Formula  System  Method  Remark  Result
α-cristobalite SiO2(101) with 4.9 single silanols per nm²  band of the O-H stretch of hydrogen-bonded OH bonded to Ge (the higher in wavenumber of 2 such; one mode per cell) at the reacting site before the step Ge-O-H* + HfCl4 → Ge-O-HfCl3* + HCl (earlier: GeCl4 binds at O-H and loses Cl as HCl, then H2O replaces the grafted group's Cl with OH, releasing HCl (three times)), 1.6 nm² cell  rev-vdW-DF2  -  average length of the bonds undergoing the stretching vibration 0.990 Å
β-Si3N4(0001) with surface densities of 6.0 nm⁻² for NH2 and 6.0 nm⁻² for NH  band of the symmetric N-H stretch of weakly hydrogen-bonded NH2 bonded to Si (2 modes per cell) at the reacting site after the step Ru(dmbd)(CO)3 → Ru(dmbd)(CO)2* + CO (dmbd = 2,3-dimethylbutadiene), 1.5 nm² per periodic cell  rev-vdW-DF2  the product may have lower forms  average length of the bonds undergoing the stretching vibration 1.019 Å
OH-functionalized Si(111) surface with one group bonded to each top-layer Si  band of the antisymmetric Mo-O stretch of O bonded to Mo (mixed with the bend of OH bonded to Si; one mode per cell) at the reacting site after the step O-H* + MoO2Cl2 → O-MoO2Cl* + HCl, 1.2 nm² per periodic cell  r²SCAN+rVV10  an idealized termination; the product may have lower forms  average length of the bonds undergoing the stretching vibration 1.704 Å; axial component of the bond's Cartesian interatomic force constant 45.2 eV/Å²; fraction of the band's vibrational character from the assigned motion 49 %